| Crystal | Symmetry | System | Method | Remark | Result |
|---|---|---|---|---|---|
| AlN | P63mc | Fe on Al's site at the threading screw (c-type) dislocation, Burgers vector [0001], line along [0001], lowest core structure found, one defect per 10.0 Å of line | HSE06 on r2SCAN geometries | the same calculation in r2SCAN missed its lab check in Si | segregation energy to the dislocation for charge state 0, sign chosen so that positive means attraction 1.33 eV; segregation energy to the dislocation for charge state -1, sign chosen so that positive means attraction 1.85 eV |
| bare W(110) slab | - | reaction C4H12NSi* + H2O → C4H13NOSi + H* at a full inhibitor layer of bis(dimethylamino)dimethylsilane (bound by SiMe2(NMe2)2 → SiC4H12N* + C2H6N*; 1.3 per nm²), surface cell area 1.48 nm² | rev-vdW-DF2//r2SCAN+rVV10 | r2SCAN+rVV10 missed its lab check on layers' densities and losses | energy barrier with respect to the adsorbed state 0.23 eV; ΔE‡ relative to the separated reactants 0.04 eV; largest step barrier relative to a minimum on the path 0.64 eV; adsorbed-product state energy with respect to the isolated reactants -0.81 eV; reaction energy from the separated reactants to the separated products 0.45 eV; E_des of the gaseous product 1.26 eV |